Computed values

A free-standing 0.83 nm diameter [100] nanowire of Rh in Fm-3m (15 atoms per repeat, 300 K, current along the wire) was studied in r²SCAN (remark: not checked against measurements; magnetic here, unlike the bulk, perhaps spuriously; functionals differ widely on its moments; a lower magnetic state may have been missed), where its ballistic conductance (Fermi level shifted by -0.2 eV) equals 7.21 G₀, its ballistic conductance (Fermi level shifted by -0.1 eV) equals 6.08 G₀, its ballistic conductance (Fermi level shifted by +0.1 eV) equals 7.80 G₀ and its ballistic conductance (Fermi level shifted by +0.2 eV) equals 6.60 G₀.

Within r²SCAN, a freestanding nanowire (growth direction [110], diameter 0.45 nm) of Nb in Im-3m, no. 229 (4 atoms per repeat, 300 K, current along the wire) (remark: not checked against measurements; magnetic here, unlike the bulk, perhaps spuriously; another spin state competes) is found to have a ballistic conductance (Fermi level shifted by -0.2 eV) of 1.86 G₀, a ballistic conductance (Fermi level shifted by -0.1 eV) of 1.96 G₀, a ballistic conductance (Fermi level shifted by +0.1 eV) of 1.96 G₀ and a ballistic conductance (Fermi level shifted by +0.2 eV) of 1.98 G₀.

Within r²SCAN, a freestanding nanowire (growth direction [10-10], diameter 0.47 nm) of Ru in P63/mmc, no. 194 (6 atoms per repeat, 300 K, current along the wire) (remark: not checked against measurements; magnetic here, unlike the bulk, perhaps spuriously; another spin state competes; a lower magnetic state may have been missed) is found to have a ballistic conductance of 2.12 G₀, a ballistic conductance per cross-sectional area of 0.947 ×10¹⁵ S/m², a ratio to the bulk's ballistic conductance per area of 0.674, a ratio to the bulk's conductivity (at the same constant relaxation time) of 0.358 and a share of the ballistic conductance in the majority spin channel of 53 %.

Within r²SCAN, a freestanding nanowire (growth direction [100], diameter 1.7 nm) of W in Im-3m, no. 229 (45 atoms per repeat, 300 K, current along the wire) (remark: not checked against measurements; the k-mesh may miscount a channel) is found to have a ballistic conductance (Fermi level shifted by -0.2 eV) of 21.0 G₀, a ballistic conductance (Fermi level shifted by -0.1 eV) of 20.0 G₀, a ballistic conductance (Fermi level shifted by +0.1 eV) of 26.0 G₀ and a ballistic conductance (Fermi level shifted by +0.2 eV) of 25.5 G₀.

Within RPBE on rescaled r²SCAN geometries, a freestanding nanowire (growth direction [2-1-10], diameter 0.44 nm) of Os in P63/mmc, no. 194 (3 atoms per repeat, 300 K, current along the wire) (remark: not checked against measurements) is found to have a ballistic conductance of 2.50 G₀, a ballistic conductance per cross-sectional area of 1.24 ×10¹⁵ S/m², a ratio to the bulk's ballistic conductance per area of 1.06, a ratio to the bulk's conductivity (at the same constant relaxation time) of 0.659 and a share of the ballistic conductance in the majority spin channel of 40 %.

A freestanding nanowire (growth direction [001], diameter 1.26 nm) of NiSi in Pnma, no. 62 (58 atoms per repeat, as Ni29Si29, 300 K, current along the wire) was studied in RPBE on rescaled r²SCAN geometries (remark: not checked against measurements; partly reconstructed from the ideal cut), where its ballistic conductance equals 5.33 G₀, its ballistic conductance per cross-sectional area equals 0.323 ×10¹⁵ S/m², its ratio to the bulk's ballistic conductance per area equals 0.660 and its ratio to the bulk's conductivity (at the same constant relaxation time) equals 0.231.

Within PBEsol on rescaled r²SCAN geometries, a freestanding nanowire (growth direction [100], diameter 0.62 nm) of IrSi in Pnma, no. 62 (12 atoms per repeat, as Ir6Si6, 300 K, current along the wire) (remark: not checked against measurements; functionals differ widely on its moments) is found to have a ballistic conductance (Fermi level shifted by -0.2 eV) of 2.52 G₀, a ballistic conductance (Fermi level shifted by -0.1 eV) of 3.40 G₀, a ballistic conductance (Fermi level shifted by +0.1 eV) of 2.17 G₀ and a ballistic conductance (Fermi level shifted by +0.2 eV) of 1.63 G₀.

Within r²SCAN, a freestanding nanowire (growth direction [111], diameter 0.99 nm) of Au in Fm-3m, no. 225 (31 atoms per repeat, 300 K, current along the wire) (remark: not checked against measurements) is found to have a ballistic conductance of 7.85 G₀, a ballistic conductance per cross-sectional area of 0.798 ×10¹⁵ S/m², a ratio to the bulk's ballistic conductance per area of 0.945 and a ratio to the bulk's conductivity (at the same constant relaxation time) of 0.570.

A freestanding nanowire (growth direction [10-10], diameter 0.92 nm) of MoP in P-6m2, no. 187 (26 atoms per repeat, as Mo13P13, 300 K, current along the wire) was studied in r²SCAN (remark: not checked against measurements; magnetic here, unlike the bulk, perhaps spuriously; functionals differ widely on its moments; very sensitive to the Fermi level), where its ballistic conductance (Fermi level shifted by -0.2 eV) equals 2.87 G₀, its ballistic conductance (Fermi level shifted by -0.1 eV) equals 2.17 G₀, its ballistic conductance (Fermi level shifted by +0.1 eV) equals 2.24 G₀ and its ballistic conductance (Fermi level shifted by +0.2 eV) equals 3.11 G₀.

A freestanding nanowire (growth direction [110], diameter 0.82 nm) of Si2W in I4/mmm, no. 139 (18 atoms per repeat, as W6Si12, 300 K, current along the wire) was studied in PBEsol + non-self-consistent spin-orbit coupling on rescaled r²SCAN geometries (remark: not checked against measurements; partly reconstructed from the ideal cut), where its ballistic conductance equals 2.72 G₀, its ballistic conductance per cross-sectional area equals 0.397 ×10¹⁵ S/m², its ratio to the bulk's ballistic conductance per area equals 3.01 and its ratio to the bulk's conductivity (at the same constant relaxation time) equals 1.14.

Within r²SCAN, a freestanding nanowire (growth direction [110], diameter 0.97 nm) of Ir in Fm-3m, no. 225 (14 atoms per repeat, 300 K, current along the wire) (remark: not checked against measurements; magnetic here, unlike the bulk, perhaps spuriously; functionals differ widely on its moments) is found to have a ballistic conductance of 16.4 G₀, a ballistic conductance per cross-sectional area of 1.73 ×10¹⁵ S/m², a ratio to the bulk's ballistic conductance per area of 0.864, a ratio to the bulk's conductivity (at the same constant relaxation time) of 0.623 and a share of the ballistic conductance in the majority spin channel of 49 %.

Within RPBE on rescaled r²SCAN geometries, a free-standing 0.96 nm diameter [100] nanowire of TiN in Fm-3m (32 atoms per repeat, as Ti16N16, 300 K, current along the wire) (remark: not checked against measurements; its moments gain little, and may vanish with more k-points) is found to have a ballistic conductance of 9.66 G₀, a ballistic conductance per cross-sectional area of 1.02 ×10¹⁵ S/m², a ratio to the bulk's ballistic conductance per area of 0.932, a ratio to the bulk's conductivity (at the same constant relaxation time) of 0.702 and a share of the ballistic conductance in the majority spin channel of 49 %.

Within PBEsol + non-self-consistent spin-orbit coupling on rescaled r²SCAN geometries, a freestanding nanowire (growth direction [100], diameter 1.17 nm) of AlIr in Pm-3m, no. 221 (24 atoms per repeat, as Al12Ir12, 300 K, current along the wire) (remark: not checked against measurements) is found to have a ballistic conductance (Fermi level shifted by -0.2 eV) of 12.0 G₀, a ballistic conductance (Fermi level shifted by -0.1 eV) of 12.1 G₀, a ballistic conductance (Fermi level shifted by +0.1 eV) of 11.9 G₀ and a ballistic conductance (Fermi level shifted by +0.2 eV) of 11.6 G₀.

Within PBEsol on rescaled r²SCAN geometries, a free-standing 0.77 nm diameter [111] nanowire of Ag in Fm-3m (19 atoms per repeat, 300 K, current along the wire) (remark: not checked against measurements) is found to have a ballistic conductance (Fermi level shifted by -0.2 eV) of 5.85 G₀, a ballistic conductance (Fermi level shifted by -0.1 eV) of 5.97 G₀, a ballistic conductance (Fermi level shifted by +0.1 eV) of 4.76 G₀ and a ballistic conductance (Fermi level shifted by +0.2 eV) of 4.02 G₀.

Within PBEsol + non-self-consistent spin-orbit coupling on rescaled r²SCAN geometries, a freestanding nanowire (growth direction [100], diameter 0.63 nm) of NZr in Fm-3m, no. 225 (12 atoms per repeat, as Zr6N6, 300 K, current along the wire) (remark: not checked against measurements) is found to have a ballistic conductance (Fermi level shifted by -0.2 eV) of 3.11 G₀, a ballistic conductance (Fermi level shifted by -0.1 eV) of 3.81 G₀, a ballistic conductance (Fermi level shifted by +0.1 eV) of 4.06 G₀ and a ballistic conductance (Fermi level shifted by +0.2 eV) of 4.79 G₀.

Within PBEsol on rescaled r²SCAN geometries, a freestanding nanowire (growth direction [110], diameter 0.55 nm) of Al3Sc in Pm-3m, no. 221 (8 atoms per repeat, as Al6Sc2, 300 K, current along the wire) (remark: not checked against measurements) is found to have a ballistic conductance of 3.98 G₀, a ballistic conductance per cross-sectional area of 1.31 ×10¹⁵ S/m², a ratio to the bulk's ballistic conductance per area of 2.28 and a ratio to the bulk's conductivity (at the same constant relaxation time) of 1.72.

A freestanding nanowire (growth direction [100], diameter 0.46 nm) of Ta in Im-3m, no. 229 (3 atoms per repeat, 300 K, current along the wire) was studied in PBEsol + non-self-consistent spin-orbit coupling on rescaled r²SCAN geometries (remark: not checked against measurements; functionals differ widely on its moments; very sensitive to the Fermi level), where its ballistic conductance equals 2.26 G₀, its ballistic conductance per cross-sectional area equals 1.08 ×10¹⁵ S/m², its ratio to the bulk's ballistic conductance per area equals 0.581 and its ratio to the bulk's conductivity (at the same constant relaxation time) equals 0.410.

A free-standing 1.01 nm diameter [100] nanowire of TaAs in I41md (16 atoms per repeat, as Ta8As8, 300 K, current along the wire) was studied in r²SCAN (remark: not checked against measurements; partly reconstructed from the ideal cut), where its ballistic conductance equals 2.62 G₀, its ballistic conductance per cross-sectional area equals 0.252 ×10¹⁵ S/m², its ratio to the bulk's ballistic conductance per area equals 6.17 and its ratio to the bulk's conductivity (at the same constant relaxation time) equals 2.88.

Within RPBE on rescaled PBEsol geometries, a free-standing 0.85 nm diameter [110] nanowire of CoAl in Pm-3m (20 atoms per repeat, as Al10Co10, 300 K, current along the wire) (remark: not checked against measurements) is found to have a ballistic conductance of 4.30 G₀, a ballistic conductance per cross-sectional area of 0.572 ×10¹⁵ S/m², a ratio to the bulk's ballistic conductance per area of 1.37, a ratio to the bulk's conductivity (at the same constant relaxation time) of 0.619 and a share of the ballistic conductance in the majority spin channel of 58 %.

A free-standing 0.57 nm diameter [010] nanowire of Ni2Si in Pnma (9 atoms per repeat, as Ni6Si3, 300 K, current along the wire) was studied in r²SCAN (remark: not checked against measurements; another spin state competes), where its ballistic conductance (Fermi level shifted by -0.2 eV) equals 2.47 G₀, its ballistic conductance (Fermi level shifted by -0.1 eV) equals 3.03 G₀, its ballistic conductance (Fermi level shifted by +0.1 eV) equals 1.40 G₀ and its ballistic conductance (Fermi level shifted by +0.2 eV) equals 3.44 G₀.

Within PBEsol on rescaled r²SCAN geometries, a free-standing 1.27 nm diameter [111] nanowire of Al in Fm-3m (55 atoms per repeat, 300 K, current along the wire) (remark: not checked against measurements) is found to have a ballistic conductance of 10.6 G₀, a ballistic conductance per cross-sectional area of 0.639 ×10¹⁵ S/m², a ratio to the bulk's ballistic conductance per area of 0.433 and a ratio to the bulk's conductivity (at the same constant relaxation time) of 0.292.

Within PBEsol on rescaled r²SCAN geometries, a freestanding nanowire (growth direction [111], diameter 0.57 nm) of AlRh in Pm-3m, no. 221 (10 atoms per repeat, as Al5Rh5, 300 K, current along the wire) (remark: not checked against measurements; gapped, so only thermal carriers conduct and the value is very unsure) is found to have a ballistic conductance of 0.950 G₀, a ballistic conductance per cross-sectional area of 0.289 ×10¹⁵ S/m², a ratio to the bulk's ballistic conductance per area of 0.671 and a ratio to the bulk's conductivity (at the same constant relaxation time) of 0.217.

Within PBEsol + non-self-consistent spin-orbit coupling on rescaled r²SCAN geometries, a freestanding nanowire (growth direction [010], diameter 0.47 nm) of RhSi in Pnma, no. 62 (4 atoms per repeat, as Rh2Si2, 300 K, current along the wire) (remark: not checked against measurements; very sensitive to the Fermi level) is found to have a ballistic conductance (Fermi level shifted by -0.2 eV) of 1.00 G₀, a ballistic conductance (Fermi level shifted by -0.1 eV) of 1.06 G₀, a ballistic conductance (Fermi level shifted by +0.1 eV) of 3.48 G₀ and a ballistic conductance (Fermi level shifted by +0.2 eV) of 3.36 G₀.

A freestanding nanowire (growth direction [110], diameter 1.97 nm) of NiSi2 in Fm-3m, no. 225 (89 atoms per repeat, as Ni30Si59, 300 K, current along the wire) was studied in PBEsol on rescaled r²SCAN geometries (remark: not checked against measurements; the k-mesh may miscount a channel), where its ballistic conductance equals 19.4 G₀, its ballistic conductance per cross-sectional area equals 0.493 ×10¹⁵ S/m², its ratio to the bulk's ballistic conductance per area equals 0.844 and its ratio to the bulk's conductivity (at the same constant relaxation time) equals 0.664.